r²SCAN molecular dynamics predicts that a lattice Si atom given an initial recoil energy in Si₂N₂O (sinoite structure, c < b < a, PKA bonded to 3 N and 1 O, 200-atom cell, 0 K, recoil along [-1 -0.34 0.94], 36° from the nearest bond direction, impact parameter 0.9 Å to the N atom 3.8 Å ahead, single trajectory at E_PKA = 32.6 eV) has a number of vacant N sites left of 0.00, a number of vacant O sites left of 0.00, a number of vacant Si sites left of 1, a number of atoms left out of place (interstitial, shifted or on another element's site) of 1, a number of atoms that took a like atom's site of 0.00 and a final distance of the struck atom from its site of 4.9 Å.

r²SCAN+rVV10 gives a surface Si atom (bonded to H and 2 Si, and to F of the adsorbate; 1.6 Å below the adsorbate-free surface's top heavy atom) beside reacted SF6 (split into F4S (with no bond to the surface) and 2 × F (on Si)) on Si(100)-(2×1) with one NH₂ and one H coadsorbed on each dimer in a non-alternating arrangement along the row (θ = 0.85 nm⁻²) (remark: other products may be lower) a bond length Si-H of 1.50 Å, a bond length Si-Si of 2.35 Å and a bond length Si-F (to the adsorbate) of 1.61 Å.

r²SCAN + T-matrix and Boltzmann transport gives a H_C center in 4H-SiC (polytype 4H, site C(k), defect charge -1, H off-site after relaxation, free-carrier scattering excluded, directional avg.) (remark: this method missed its lab check on dopants that give free carriers; the defect's scattering is probably a little low; rough, as it's largely extrapolated to long waves; rough, as a distortion around the defect is nearly unstable) a lattice thermal conductivity at 300 K (1e21 defects/cm³) of 28.5 W/(m K).

DD-r²SCAN predicts that an Al_Y center in cubic Y₂O₃ (6-fold O-coordinated Y site, mean distance 2.28 Å, total magnetic moment 1 μB for q = +1 and 0 μB for q = 0) (remark: the host also self-traps holes; such values missed their lab check) has a vertical emission energy if radiative (hole capture at charge 0) of 0.37 eV and a vertical photoionization energy (hole release from charge +1) of 3.01 eV.

PBE0-D4//rev-vdW-DF2 predicts that the sublimation In2(C12H27O4Si)2(Me)4(s) → In2(C12H27O4Si)2(Me)4(g) (C12H27O4Si has SMILES CC(C)(C)O[Si]([O-])(OC(C)(C)C)OC(C)(C)C) (molecular crystal, space group Pnn2, 2 formula units per primitive cell, hypothetical packing copied from the Al analogue) (remark: the same calculation in rev-vdW-DF2 missed its lab check on differences between like compounds; the real compound may be bridged, and far less volatile) has a static sublimation energy (no vibrations) of 135.0 kJ/mol, a sublimation enthalpy at 298 K (estimated as the static energy minus 2RT) of 130.0 kJ/mol and a D4 dispersion part of the static sublimation energy of 165.0 kJ/mol.

TASK gives vacant O site near the boundary between non-crystalline La₂O₃ and non-crystalline SiO₂ (6.1 Å from interface 1 in a-La₂O₃, coordinated by 4 La) (remark: one site in one model; a nearby site is lower; a lower state of another sort isn't counted; includes a wider rearrangement of the stack; not converged with the cell's size; a lower structure may be missing; the same calculation in HSE06 missed its lab check) a transition level above valence band of amorphous La2O3 (+2/+1) of 2.93 eV.

PBE0-D3(BJ)/SMD//B3LYP-D4 gives the aqueous reaction NH2OH + H16Si10 (SMILES [SiH2]1[SiH]2[SiH2][SiH]3[SiH2][SiH]1[SiH2][SiH]([SiH2]2)[SiH2]3) → H19NOSi10 (SMILES NO[SiH2][SiH]1[SiH2][SiH]2[SiH2][SiH2][SiH2][SiH]([SiH2]1)[SiH2]2) (1 M in pure H2O, no dissociation, no explicit solvent waters) (remark: checked against only a few measurements) a Gibbs energy of reaction at 25 °C of -1.3 kJ/mol.

r²SCAN+rVV10 gives the band of the O-H stretch of weakly hydrogen-bonded OH bonded to Al (the lower in wavenumber of 2 such; 6 modes per cell) on AlN(0001), with OH on three in four of the top Al atoms and H2O on the rest (1.0 nm² cell) (remark: not checked against measurements; the slab has an unscreened polarization field; noisy force constants) an infrared intensity (per cell, field normal to the surface) of 48 km/mol.